We ran rev-vdW-DF2 on an ordered monolayer of the carboxylic acid C7HF5O2 (R-COOH → RCOO* + ½ H2, R = pentafluorophenyl) on pristine Al(111) (2.9 molecules/nm², 1 per cell) (remark: not checked against measurements) and found that its work function Φ of the uncoated substrate is 4.22 eV.